Calculated properties

| Crystal | Space group | Case | Method | Surface energy γ [J/m²] |
|---|---|---|---|---|
| CuCo | P-6m2 | (11-20) facet, 4.9 Å film | SevenNet-l3i5 (machine-learned potential) | 1.89 |
| Ru2PAs | Pmn2_1 | (010) facet, 16.9 Å film | SevenNet-0 (machine-learned potential) | 1.09 |